Calculated properties

Mg2Si (P-62m); r2SCAN; theoretical band gap: 0.0 eV; vs expt.: Mg2Si (Fm-3m): band gap = 0.79 eV
rhombohedral Zn$_2$Ga$_3$AlO$_8$ (R-3m, #166), neutral Zn$_{Ga}$, 28 atoms per supercell; PBEsol; net spin moment of the cell: 0.998 μB; largest spin moment on one atom: 0.134 μB
rhombohedral AgCuNiSn (R-3m, #166), neutral V$_{Ni}$, vs. pure elements, 32 atoms/cell; PBEsol; formation energy: 0.1 eV
RhNiCu2 (R-3m), (11-20) surface, 5.1 Å film; HSE06; work function: 4.2 eV
tetragonal In$_2$BSb$_3$ (I-4m2, #119); r2SCAN; lattice constant a: 4.267 Å; lattice constant c: 19.09 Å
tetragonal YIr$_4$B$_4$ (P4$_2$/n, #86), S$_{B}$, 1 in every 16 substituted; MACE-MPA-0 (machine-learned potential); substitution energy: 1.3 eV
Ga3Al3PAs5 (Pmm2), neutral Ga vacancy (next to 3 As and 1 P), 24-atom cell, from the pure elements; SOGGA (remark: doubtful: it includes the strain energy of another functional's geometry); formation energy: 3.6 eV
orthorhombic Fe$_2$Pt$_3$ (Fdd2, #43), (100) face, 6.9-Å-thick slab; PBEsol+DMFT; theoretical band gap: 0.0 eV
Zn4SeS2Te (I-4); PBEsol+D3(BJ)+U; mean electron effective mass: 0.15 m_e
tetragonal HfAuAg (I4mm, #107), neutral H$_{i}$, vs. pure elements, 27 atoms/cell; SevenNet-0 (machine-learned potential); formation energy: 0.1 eV
trigonal TaGe$_2$ (tantalum digermanide) (P3$_2$12, #153), Si$_{Ge}$, 1 in every 18 substituted; PBEsol; density of states within about 0.4 eV of the Fermi level: 0.322 states/eV per atom
trigonal WMoC (P-3m1, #164), (10-10) face, 10.5-Å-thick slab; LDA; density of states within about 0.2 eV of the Fermi level: 0.647 states/eV per atom